According to DFT-r2SCAN, the (211) surface of MgAl2Te4 (space group I-4) has a surface energy per unit area of 0.45 J m-2.
According to DFT-r2SCAN, a pyrochlore Dy2V2O7(331) slab has a surface energy per unit area of 1.07 J m-2.
At the DFT-r2SCAN level, a triclinic Hf3ZrO8(1-11) slab (space group P1, No. 1) shows a surface energy per unit area of 1.42 J m-2.
At the DFT-r2SCAN level, the (511) surface of RhAl2 (space group Fd-3m) shows a surface energy per unit area of 1.82 J m-2.
At the DFT-r2SCAN level, a trigonal MnFe4Ga(01-12) slab (space group P-3m1, No. 164) shows a surface energy per unit area of 2.07 J m-2.
According to r²SCAN+rVV10, an orthorhombic Cd3Zn2TeSe4(010) slab (space group Imm2, No. 44) has a surface energy per unit area of 0.45 J m-2.
At the DFT-r2SCAN level, a hexagonal Mo2Mn3Si(0001) slab (space group P63/mmc, No. 194) shows a surface energy per unit area of 2.62 J m-2.
According to DFT-r2SCAN, the (310) facet of columbite-(Mn) (MnNb2O6) has a surface energy per unit area of 1.01 J m-2.
According to DFT-r2SCAN, a tetragonal HfTiRu2(102) slab (space group P4/mmm, No. 123) has a surface energy per unit area of 2.63 J m-2.
At the DFT-r2SCAN level, a B20 RuGe(201) slab shows a surface energy per unit area of 1.80 J m-2.
At the r²SCAN+rVV10 level, an orthorhombic SiS2(110) slab (space group Ibam, No. 72) shows a surface energy per unit area of 0.11 J m-2.
According to DFT-r2SCAN, the (110) surface of half-Heusler LiInSn (space group F-43m) has a surface energy per unit area of 0.57 J m-2.
At the DFT-r2SCAN level, a trigonal Mg3Se2S(01-12) slab (space group P-3m1, No. 164) shows a surface energy per unit area of 0.41 J m-2.
According to DFT-r2SCAN, the (001) surface of LaTi2Rh2 (space group I4/mmm) has a surface energy per unit area of 1.36 J m-2.
At the DFT-r2SCAN level, a monoclinic AgGa2Te3I(001) slab (space group Cm, No. 8) (remark: may be polar) shows a surface energy per unit area of 0.27 J m-2.
According to DFT-r2SCAN, a tetragonal K2BaTa2O7(001) slab (space group I4/mmm, No. 139) has a surface energy per unit area of 0.24 J m-2.